When an O atom (bonded to 2 In and 1 Zn; to 2 In and 2 Zn without the defect; 3.13 Å from the defect) at an O vacancy holding one H (charge +1; as H on metal; the missing O was bonded to 3 In; nearest metals In at 1.7 Å, In at 2.0 Å, In at 3.3 Å, Zn at 3.5 Å and In at 3.6 Å) in amorphous oxide of In and Zn in the atomic ratio 2:1 is calculated with HSE06 on r²SCAN geometries (remark: such values missed their lab check; a learned potential made the glass; includes a lasting rearrangement of the glass), the quadrupole coupling C_Q of ¹⁷O is 4.05 MHz.

When an O atom (bonded to 1 In and 2 Ga; 2.99 Å from the defect) at interstitial H (charge -1; as H on metal; nearest metals Ga at 1.7 Å, In at 1.8 Å, Ga at 2.3 Å, In at 2.8 Å and Ga at 3.6 Å) in amorphous oxide of In and Ga in the atomic ratio 1:5 is calculated with r2SCAN (remark: such values missed their lab check; a learned potential made the glass; usually not the lowest form at this charge), the quadrupole coupling C_Q of ¹⁷O is 4.99 MHz and the field-gradient asymmetry η is 0.29.

When an O atom (bonded to 2 In and 1 Ga; 3.90 Å from the defect) at an O vacancy (charge +2; the missing O was bonded to 2 In and 2 Zn; nearest metals Zn at 2.2 Å, In at 2.5 Å, Zn at 2.6 Å, In at 2.7 Å and Zn at 3.6 Å) in amorphous InGaZnO_x (In/Ga/Zn molar ratio 3/1/1) is calculated with LAK on r²SCAN geometries (remark: such values missed their lab check; a learned potential made the glass), the quadrupole coupling C_Q of ¹⁷O is 5.64 MHz.

When an O atom (bonded to 4 Zn; 2.24 Å from the defect) at an O vacancy holding two H (charge +2; as one H on metal and a hydroxyl; the missing O was bonded to 1 Ga and 3 Zn; nearest metals Ga at 1.7 Å, Zn at 2.1 Å, Zn at 2.1 Å, Zn at 2.3 Å and Zn at 3.4 Å) in amorphous oxide of Ga and Zn in the atomic ratio 1:5 is calculated with HSE06 on r²SCAN geometries (remark: such values missed their lab check; a learned potential made the glass; the sign means little, as η is near 1), the quadrupole coupling C_Q of ¹⁷O is 2.33 MHz.

We ran LAK on r²SCAN geometries on an O atom (bonded to 3 Ga; 3.14 Å from the defect) at interstitial H (charge -1; as a hydroxyl; nearest metals Ga at 2.4 Å, Ga at 2.4 Å, Ga at 2.5 Å, Ga at 3.0 Å and Ga at 3.2 Å) in non-crystalline Ga2O3 (remark: such values missed their lab check; a learned potential made the glass; metals trap two of the electrons) and found that its quadrupole coupling C_Q of ¹⁷O is 4.86 MHz.

When an O atom (bonded to 2 In and 1 Ga at 1.85 to 2.21 Å) in amorphous oxide of In and Ga in the atomic ratio 1:2 (non-defective cell, melt-quench realization 6) is calculated with LAK on r²SCAN geometries (remark: such values missed their lab check; a learned potential made the glass; the sign means little, as η is near 1), the quadrupole coupling C_Q of ¹⁷O is 5.37 MHz.

We ran r2SCAN on an O atom (of a hydroxyl; neighbours Zn at 2.00 Å (which has 5 O), Zn at 2.03 Å (4 O), Zn at 2.04 Å (3 O); H at 0.996 Å; 1.0 Å from the defect) at interstitial H (charge -1; as a hydroxyl; nearest metals Zn at 2.2 Å, Ga at 2.5 Å, Zn at 2.5 Å, Zn at 2.7 Å and Ga at 3.0 Å) in amorphous oxide of Ga and Zn in the atomic ratio 1:1 (remark: such values missed their lab check; a learned potential made the glass; metals trap two of the electrons) and found that its quadrupole coupling C_Q of ¹⁷O is -3.88 MHz and its field-gradient asymmetry η is 0.86.

When an O atom (bonded to 2 In and 2 Zn at 1.87 to 2.17 Å) in amorphous oxide of In and Zn in the atomic ratio 1:2 (non-defective cell, melt-quench realization 4) is calculated with LAK on r²SCAN geometries (remark: such values missed their lab check; a learned potential made the glass), the quadrupole coupling C_Q of ¹⁷O is 1.01 MHz.